Computed values

Compound, Space group, Method, Absorption cross section per unit volume of a small sphere in water from 400 to 700 nm [μm²/μm³], Absorption cross section per unit volume of a small sphere in water from 700 to 1350 nm [μm²/μm³]
La2Rh5Zn12, R-3m, r2SCAN, 17, 4.7
AlHf4S8, F-43m, r2SCAN, 3.9, 17